First-principles data

CCSD(T)//PBE0-D3(BJ) predicts that the gas-phase reaction MnEt(CO)5 → MnEt(CO)4 + CO has a bond dissociation enthalpy at 298 K of 87.1 kJ/mol.
HSE06 gives B31 rhodium germanide (structure optimized with r2SCAN, axes chosen so that c > a > b) a ballistic conductance per area (across the (001) plane) of 0.440 ×10¹⁵ S/m², a ballistic conductance per area (across the (100) plane) of 0.306 ×10¹⁵ S/m², a ballistic conductance per area (across the (010) plane) of 0.780 ×10¹⁵ S/m², a ballistic conductance per area (across the (110) plane) of 0.692 ×10¹⁵ S/m², a ballistic conductance per area (across the (101) plane) of 0.354 ×10¹⁵ S/m² and a ballistic conductance per area (across the (011) plane) of 0.718 ×10¹⁵ S/m².
ωB97M-V/SMD//B3LYP-D4 with 12 explicit outer waters plus a DLPNO-CCSD(T) correction found without them predicts that H⁺ dissociation from aqueous [TeOF₄(OH)]⁻ to form [TeO₂F₄]²⁻ (remark: the same calculation in ωB97M-V/SMD missed its lab check; the method's mean absolute error on like measurements is 1.9 log units) has a pKa at 25 °C of 5.7.
B2GP-PLYP-D3(BJ)//ωB97X-D3(BJ) predicts that the gas-phase dissociative ionization e⁻ + RuMe(CO) → Ru(CO)⁺ + CH3 + 2 e⁻ (remark: not checked against measurements) has a thermochemical threshold energy at 0 K of 10.00 eV.